Calculated properties

compound & symmetry & system & theory & remark & result & experiment \\
\hline
V-Cr-Mn compound V6CrMn & Cmmm & - & r²SCAN & - & ρ_calc 6.816 g/cm^3; mean nearest-neighbour (NN) spacing 2.514 angstrom; lattice parameter a 5.810 angstrom; lattice parameter b 11.88 angstrom; c-axis lattice parameter 2.912 angstrom; average of the 8 shortest interatomic distances from the Cr site 2.501 angstrom & - \\
ScGa6As7 (scandium gallium arsenide) & R3m & - & HSE06 & - & ρ_calc 4.961 g/cm^3; mean nearest-neighbour (NN) spacing 2.472 angstrom; lattice parameter a 4.037 angstrom; c-axis lattice parameter 70.28 angstrom; average of the 4 shortest interatomic distances from the Sc site 2.607 angstrom & - \\
Nb3Ru4Sn & R-3m & - & GGA-PBEsol & - & ρ_calc 10.67 g/cm^3; mean nearest-neighbour (NN) spacing 2.697 angstrom; lattice parameter a 4.419 angstrom; c-axis lattice parameter 22.14 angstrom; average of the 14 shortest interatomic distances from the Sn site 2.917 angstrom & - \\
Cs2AgAuSe2 (cesium silver gold selenide) & P-6m2 & - & GGA-PBEsol & - & ρ_calc 6.501 g/cm^3; mean nearest-neighbour (NN) spacing 2.965 angstrom; lattice parameter a 4.488 angstrom; c-axis lattice parameter 10.67 angstrom; average of the 3 shortest interatomic distances from the Se site 2.591 angstrom & - \\
Mo-Pt compound MoPt3 & Pm-3m & (001) in-plane biaxial strain of +0.75% & GGA-PBEsol & - & ρ_calc 18.63 g/cm^3; mean nearest-neighbour (NN) spacing 2.772 angstrom; distance from platinum to the closest atom in its first coordination shell 2.772 angstrom; d_max from Pt to its first coordination shell 2.794 angstrom; out-of-plane strain ε⊥ for the (001) orientation -0.871 % & - \\
AuNi2InSb & P3m1 & - & r²SCAN & - & ρ_calc 10.77 g/cm^3; mean nearest-neighbour (NN) spacing 2.590 angstrom; lattice parameter a 4.246 angstrom; c-axis lattice parameter 5.441 angstrom; average of the 11 shortest interatomic distances from the Au site 2.869 angstrom & - \\
CsTlIn2Cl4 & P2/m & - & GGA-PBEsol & - & ρ_calc 4.388 g/cm^3; mean nearest-neighbour (NN) spacing 3.176 angstrom; lattice parameter a 7.880 angstrom; lattice parameter b 4.575 angstrom; c-axis lattice parameter 7.897 angstrom; angle between the a and c axes of the conventional cell 109.6 degrees & - \\
As1 B4 Ga3 N6 & R3m & - & r²SCAN & - & ρ_calc 5.200 g/cm^3; mean nearest-neighbour (NN) spacing 1.669 angstrom; lattice parameter a 2.980 angstrom; c-axis lattice parameter 51.24 angstrom; mean distance between the Ga site and its first-shell neighbors 1.894 angstrom & - \\
Pd2AuGa & P42/mmc & - & r²SCAN & - & ρ_calc 12.87 g/cm^3; mean nearest-neighbour (NN) spacing 2.657 angstrom; lattice parameter a 6.563 angstrom; c-axis lattice parameter 5.745 angstrom; average of the 14 shortest interatomic distances from the Ga site 2.867 angstrom & - \\
Y-Pt-Ni compound Y4PtNi3 & I4/mmm & - & r²SCAN & - & ρ_calc 7.661 g/cm^3; mean nearest-neighbour (NN) spacing 2.922 angstrom; lattice parameter a 4.815 angstrom; c-axis lattice parameter 27.18 angstrom; average of the 8 shortest interatomic distances from the Pt site 2.960 angstrom & - \\
Hg3 Mg5 S7 Se1 & P3m1 & - & r²SCAN & - & ρ_calc 4.382 g/cm^3; mean nearest-neighbour (NN) spacing 2.480 angstrom; lattice parameter a 4.111 angstrom; c-axis lattice parameter 26.58 angstrom; average of the 4 shortest interatomic distances from the Mg site 2.479 angstrom & - \\
Pt-Ni-Ag-Ru compound Pt2Ni2AgRu3 & I4mm & - & r²SCAN & - & ρ_calc 13.99 g/cm^3; mean nearest-neighbour (NN) spacing 2.617 angstrom; lattice parameter a 3.835 angstrom; c-axis lattice parameter 14.82 angstrom; average of the 12 shortest interatomic distances from the Ag site 2.680 angstrom & - \\
Sc-Co compound ScCo5 & P6/mmm & - & GGA-PBEsol & - & ρ_calc 7.583 g/cm^3; mean nearest-neighbour (NN) spacing 2.415 angstrom; lattice parameter a 4.684 angstrom; c-axis lattice parameter 3.914 angstrom; average of the 18 shortest interatomic distances from the Sc site 2.936 angstrom & - \\
P3 S2 Se2 & C2/m & - & r²SCAN & - & ρ_calc 3.299 g/cm^3; mean nearest-neighbour (NN) spacing 2.283 angstrom; lattice parameter a 14.66 angstrom; lattice parameter b 3.489 angstrom; c-axis lattice parameter 6.455 angstrom; angle between the a and c axes of the conventional cell 106.1 degrees & - \\
Zr-W-Ag compound Zr2WAg & P4/mmm & - & r²SCAN & - & ρ_calc 10.04 g/cm^3; mean nearest-neighbour (NN) spacing 2.905 angstrom; lattice parameter a 3.382 angstrom; c-axis lattice parameter 6.856 angstrom; average of the 8 shortest interatomic distances from the W site 2.865 angstrom & - \\
PdF2 & Fm-3m & - & r²SCAN & - & ρ_calc 6.546 g/cm^3; mean nearest-neighbour (NN) spacing 2.283 angstrom; lattice parameter a 5.272 angstrom; d_min(Pd–any atom) 2.283 angstrom & PdF2 (tetragonal, P42/mnm): density 5.76 g/cm³ (298 K) \\
Ge2 Mg1 O5 Sn2 & Cm & - & GGA-PBEsol & - & ρ_calc 5.012 g/cm^3; mean nearest-neighbour (NN) spacing 2.009 angstrom; lattice parameter a 13.04 angstrom; lattice parameter b 3.186 angstrom; c-axis lattice parameter 9.836 angstrom; angle between the a and c axes of the conventional cell 127.8 degrees & - \\
Co-Cu-Al compound CoCuAl6 & P-6m2 & - & r²SCAN & - & ρ_calc 4.103 g/cm^3; mean nearest-neighbour (NN) spacing 2.434 angstrom; lattice parameter a 4.207 angstrom; c-axis lattice parameter 7.509 angstrom; average of the 11 shortest interatomic distances from the Co site 2.595 angstrom & - \\
GdTiO3 (gadolinium titanium oxide) & P63/mmc & - & GGA-PBEsol & - & ρ_calc 6.542 g/cm^3; mean nearest-neighbour (NN) spacing 2.030 angstrom; lattice parameter a 3.536 angstrom; c-axis lattice parameter 11.87 angstrom; average of the 5 shortest interatomic distances from the Ti site 2.002 angstrom & - \\
Rh6MnCuGa8 & I4/mmm & - & GGA-PBEsol & - & ρ_calc 10.05 g/cm^3; mean nearest-neighbour (NN) spacing 2.567 angstrom; lattice parameter a 4.167 angstrom; c-axis lattice parameter 24.62 angstrom; average of the 8 shortest interatomic distances from the Mn site 2.585 angstrom & - \\
NbFeAs (niobium iron arsenide) & P-62m & - & GGA-PBEsol & not the ground state & ρ_calc 9.025 g/cm^3; mean nearest-neighbour (NN) spacing 2.448 angstrom; lattice parameter a 6.195 angstrom; c-axis lattice parameter 3.714 angstrom; average of the 4 shortest interatomic distances from the Fe site 2.392 angstrom & - \\
Zr2NbSn2Se10 (zirconium niobium tin selenide) & P3m1 & - & r2SCAN+rVV10 & - & ρ_calc 5.710 g/cm^3; mean nearest-neighbour (NN) spacing 2.683 angstrom; lattice parameter a 3.752 angstrom; c-axis lattice parameter 31.07 angstrom; average of the 6 shortest interatomic distances from the Nb site 2.655 angstrom & - \\
Nb2CoSb (niobium cobalt antimonide) & P21/m & - & r²SCAN & - & ρ_calc 8.631 g/cm^3; mean nearest-neighbour (NN) spacing 2.533 angstrom; lattice parameter a 5.409 angstrom; lattice parameter b 3.735 angstrom; c-axis lattice parameter 7.344 angstrom; angle between the a and c axes of the conventional cell 108.1 degrees & - \\
H1 K1 O2 Si1 & Cmcm & - & r²SCAN & - & ρ_calc 1.441 g/cm^3; mean nearest-neighbour (NN) spacing 1.741 angstrom; lattice parameter a 6.554 angstrom; c-axis lattice parameter 7.461 angstrom; average of the 3 shortest interatomic distances from the Si site 1.526 angstrom & - \\
Zr-Cu-Au-Al compound Zr6CuAuAl4 & I4/mmm & - & r²SCAN & - & ρ_calc 6.720 g/cm^3; mean nearest-neighbour (NN) spacing 2.951 angstrom; lattice parameter a 4.305 angstrom; c-axis lattice parameter 24.42 angstrom; mean distance between the Zr site and its first-shell neighbors 3.101 angstrom & - \\
Sc-In compound ScIn4 & P21/m & - & GGA-PBEsol & - & ρ_calc 7.350 g/cm^3; mean nearest-neighbour (NN) spacing 3.091 angstrom; lattice parameter a 4.359 angstrom; lattice parameter b 4.404 angstrom; c-axis lattice parameter 12.02 angstrom; angle between the a and c axes of the conventional cell 99.25 degrees & - \\
CdMg3S4 (cadmium magnesium sulfide) & I-42m & - & HSE06 & - & ρ_calc 2.793 g/cm^3; mean nearest-neighbour (NN) spacing 2.460 angstrom; lattice parameter a 5.714 angstrom; c-axis lattice parameter 11.42 angstrom; average of the 4 shortest interatomic distances from the Mg site 2.450 angstrom & - \\
Al6 As5 N1 & R3 & - & HSE06 & - & ρ_calc 3.803 g/cm^3; mean nearest-neighbour (NN) spacing 2.221 angstrom; lattice parameter a 6.644 angstrom; c-axis lattice parameter 18.86 angstrom; average of the 4 shortest interatomic distances from the N site 1.982 angstrom & - \\
Zr-Co-Ga compound ZrCoGa5 & P4/mmm & - & r²SCAN & - & ρ_calc 7.464 g/cm^3; mean nearest-neighbour (NN) spacing 2.549 angstrom; lattice parameter a 4.097 angstrom; c-axis lattice parameter 6.610 angstrom; average of the 12 shortest interatomic distances from the Zr site 2.885 angstrom & - \\
Mg-Fe-Pd compound MgFe2Pd9 & I4/mmm & ordered I4/mmm structure with 67% unlike-atom pairs & r²SCAN & - & ρ_calc 10.35 g/cm^3; mean nearest-neighbour (NN) spacing 2.724 angstrom; lattice parameter a 5.494 angstrom; c-axis lattice parameter 23.26 angstrom & - \\
Au3BiS4 (gold bismuth sulfide) & C2/m & - & r²SCAN & - & ρ_calc 8.882 g/cm^3; mean nearest-neighbour (NN) spacing 2.481 angstrom; lattice parameter a 10.07 angstrom; lattice parameter b 8.029 angstrom; c-axis lattice parameter 4.295 angstrom; angle between the a and c axes of the conventional cell 92.00 degrees & - \\
Hf1 Mg2 O6 Sb1 & R3 & - & r²SCAN & - & ρ_calc 6.430 g/cm^3; mean nearest-neighbour (NN) spacing 2.046 angstrom; lattice parameter a 5.296 angstrom; c-axis lattice parameter 14.19 angstrom; average of the 6 shortest interatomic distances from the Sb site 2.141 angstrom & - \\